## Be4Ni3Al5O16 [P1], (102) surface
r2SCAN meta-GGA results
surface energy: 1.89 J/m²

## Sm2CrNiSi4 [Pmmn], (013) surface
r2SCAN meta-GGA results
surface energy: 1.55 J/m²

## orthorhombic Zn3TeSe2 [Imm2], (1 0 0) facet
r2SCAN+rVV10 results
surface energy: 0.49 J/m²

## LiSi2O3N [Pc], (010) surface
r2SCAN meta-GGA results
surface energy: 1.99 J/m²

## Pb2ZrTiO6 [I4mm], (001) surface
r2SCAN meta-GGA results
surface energy: 0.75 J/m²

## MgB12H10 [Imma], (031) surface
r2SCAN meta-GGA results
remark: may be polar
surface energy: 0.66 J/m²

## tetragonal AlTi8C4 [I4/m], (1 3 0) facet
r2SCAN meta-GGA results
surface energy: 2.28 J/m²

## trigonal AlBe5Ni12Si6 [P3], (01-11) facet, treated as non-magnetic
r2SCAN meta-GGA results
surface energy: 2.03 J/m²

## rhombohedral AlGa4Cu3V12N4 [R3], (01-12) facet
r2SCAN meta-GGA results
surface energy: 2.51 J/m²

## monoclinic La4SbO4I [P2/m], (2 0 1) facet
r2SCAN+D4 results
surface energy: 0.55 J/m²

## Na(H2S)(SeH) [C2/m], (31-1) surface
r2SCAN+rVV10 results
surface energy: 0.16 J/m²

## monoclinic Cr5La5O14 [C2/c], (1 0 1) facet
r2SCAN+U results
surface energy: 1.48 J/m²